Computed values

According to rVV10, Mn5In2Al (I4/mmm) has a D(E) averaged from about 0.2 eV below to about 0.2 eV above EF of 0.749 states/eV per atom, a spin polarization around the Fermi energy of -17.82 %, a GH of 60.67 GPa, a modulus of elasticity (Hill average) of 156.2 GPa, a second-order elastic constant C11 of 193.8 GPa and a second-order elastic constant C12 of 91.45 GPa. According to DFT (LDA), tetragonal Mo2CrPdN (No. 123) has a D(E) averaged from about 0.2 eV below to about 0.2 eV above EF of 0.969 states/eV per atom and a highest spin moment of any atom of 0.000 Bohr magnetons. At the DFT-HSE06 level, hexagonal SrZnSn (No. 187) (using the SrAgSn cell parameters) shows a D(E) averaged from about 0.2 eV below to about 0.2 eV above EF of 0.478 states/eV per atom. At the DFT-PBEsol level, NiPd2Sn4 (Cm) (-4.5% biaxial strain in the (010) plane, other dimensions held) shows a D(E) averaged from about 0.2 eV below to about 0.2 eV above EF of 0.347 states/eV per atom, a ΔE vs. the undeformed cell of 71.26 meV per atom and an average in-plane stress (tensile positive) of -14.90 GPa.